Computed values

- (101) surface of α-cristobalite SiO2 with 4.9 Q³ silanols/nm², gain peak (mostly the O-H stretch of hydrogen-bonded OH bonded to Si; the lower in wavenumber of 2 such) in the infrared difference spectrum (after less before, reacting groups only, field normal to the surface, 20 cm-1 line width) of the step O-H* + Mo(NtBu)2(NMe2)2 → O-Mo(NtBu)2(NMe2)* + HNMe2, cell area 1.6 nm²: r2SCAN+rVV10 (remark: such values missed their lab check in r2SCAN+rVV10; the product may have lower forms) harmonic wavenumber 3055 cm-1
- diamond cubic Si in Fd-3m, (B_Si + Te_Si) complex, charge 0, Cs but nearly C3v symmetry, local vibrational mode: the highest of 2: HSE06 at r2SCAN's lattice harmonic wavenumber (64-site cell, one k-point) 670 cm-1